Calculated properties

HgZnS2 [P3m1] by PET-OMat-S (machine-learned potential) → lowest optical phonon frequency at Γ (imaginary shown as negative) 44.50 1/cm
α-Co [P6_3/mmc, no. 194], (0001) in-plane biaxial strain of +3.6%, no out-of-plane cell relaxation by EAM (force field) → lowest optical phonon frequency at Γ (imaginary shown as negative) 154.1 1/cm